Calculated properties

crystal  space group  method  result
cubic intermetallic FeNiRhZn  F-43m  DFT-r2SCAN  N_3d(E_F) of Fe in states/(eV·Fe atom) 0.83; N_3d(E_F) of Ni in states/(eV·Ni atom) 1.14; N_4d(E_F) of Rh in states/(eV·Rh atom) 0.58; N_3d(E_F) of Zn in states/(eV·Zn atom) 0.007
rhombohedral cesium uranium ruthenium oxide (Cs2URu3O12)  R-3m  DFT-r2SCAN  electric field gradient V_zz at Cs -0.74 ×10²¹ V/m²; η of the EFG at Cs 0.30; Cs quadrupolar coupling magnitude 0.062 MHz; position of the highest-frequency peak in the cesium NQR spectrum 0.013 MHz; electric field gradient V_zz at Ru -8.08 ×10²¹ V/m²; η of the EFG at Ru 0.49
Cu2Fe3V(PO4)6  P1  r2SCAN+U  stiffness coefficient c44 58.6 GPa; stiffness coefficient c55 50.4 GPa; stiffness coefficient c66 53.8 GPa; stiffness coefficient c14 3.7 GPa; stiffness coefficient c15 4.6 GPa; stiffness coefficient c16 -0.2 GPa
rhombohedral barium zirconium arsenide (BaZrAs2)  R3m  r2SCAN+rVV10  average QTAIM atomic volume of Ba 27.5 Å^3; average QTAIM atomic volume of Zr 14.9 Å^3; average QTAIM atomic volume of As 32.3 Å^3